dreyerite (BiVO4) / DD-r²SCANH / calculated band gap 4.23 eV
TiNiAl2 (Cmcm), cell parameters taken from ScNiAl2 / BEEF-vdW / density of states within about 0.2 eV of the Fermi level 0.752 states/eV per atom
BaAg2P2 (I4/mmm) / MACE-MPA-0 (machine-learned potential) / elastic constant C44 38.22 GPa / Poisson's ratio (Hill average) 0.272 / longitudinal speed of sound in a polycrystal 4.205 km/s / transverse speed of sound in a polycrystal 2.354 km/s / elastic Debye temperature 281.8 K
VS2 (R-3m), +1.6% biaxial strain in the (0001) plane / PBEsol+SOC / density of states within about 0.2 eV of the Fermi level 0.641 states/eV per atom / largest spin moment on one atom 0.418 μB / largest orbital moment on one atom, in size 0.005 μB
LiTiPdIn (F-43m) / PBEsol on HSE06 bands with spin–orbit coupling / electron mobility at 300 K (mean over directions) 46.19 cm²/(V s) / hole mobility at 300 K (mean over directions) 61.51 cm²/(V s)
NbNi2Mg (P4/mmm) / SevenNet-0 (machine-learned potential) / formation energy -0.27 eV/atom
Sr2As2O2TeSe2 (C2/m) / GGA-PBEsol / transverse speed of sound in a polycrystal 2.109 km/s / elastic Debye temperature 243.5 K
Rb3WO3F3 (R3) / GGA-PBEsol / elastic constant C33 34.49 GPa / elastic constant C44 16.71 GPa / Poisson's ratio (Hill average) 0.326 / longitudinal speed of sound in a polycrystal 3.215 km/s / transverse speed of sound in a polycrystal 1.633 km/s / elastic Debye temperature 204.6 K